Simulation summary

Task: estimate the DFT (r2SCAN) result for AgCoSe2 in P21/m.
Answer: E_f -0.25 eV atom⁻¹

Q: What does DFT (r2SCAN) give for RbBe₄(BO₃)₃ in No. 62?
A: The conduction-band effective mass is 0.58 m₀.

Task: estimate the DFT (r2SCAN) result for Ca2NiIn2 in C2/m.
Answer: ρλ along the worst axis 36.1 ×10⁻¹⁶ Ω m²

Task: estimate the r²SCAN+U result for K₄AcNp₃O₁₂ in No. 12.
Answer: largest magnetic moment from the spin density integrated over an atomic sphere 1.66 μ_B